First-principles data

Task: estimate the DFT-r2SCAN result for the point defect Ti<sub>Np</sub> in NpSi<sub>3</sub> (No. 123) (1/8 substitution).
Answer: ΔE<sub>sub</sub> 1.56 eV